Simulation summary

r2SCAN+rVV10 run on bare In0.5Ga0.5As(110), etch step HF(g) → F (on 1 Ga) + H (on 1 As) (HF splitting its H-F bond, starting over Ga and As), 1.46 nm² cell (remark: the alloy is an ordered stand-in) finished: scissile F–H bond length in the transition structure = 1.32 angstrom, lower limit on the imaginary-mode frequency νi at the saddle point = 806 cm-1